Calculated properties

| compound | symmetry | functional | remark | energy relative to the C2/m structure [meV/atom] |
|---|---|---|---|---|
| tetragonal ordered Zr0.5Ti0.5N | P4/mmm, tetragonal | LAK | doubtful: it includes the strain energy of another functional's geometry | 22.90 |
| cubic BiI | Fm-3m, cubic | PBE | doubtful: it includes the strain energy of another functional's geometry | 568.3 |
| hexagonal TiO | P-6m2, hexagonal | GFN1-xTB (tight binding) | - | 189.5 |
| cubic PdNi | Pm-3m, cubic | MEAM (force field) | - | 267.6 |
| monoclinic Sb2Te3 | C2/c, monoclinic | r2SCAN+D3(BJ) | doubtful: it includes the strain energy of another functional's geometry | 92.33 |
| hexagonal NbTi3O8 | P6_3mc, hexagonal | PBEsol | - | 69.49 |
| CaIrO3-type Ga2O3 | Cmcm, orthorhombic | MACE-MPA-0+D3(BJ) (machine-learned potential) | - | 238.5 |
| B20 CoGe | P213 | PBEsol | doubtful: it includes the strain energy of another functional's geometry | -14.71 |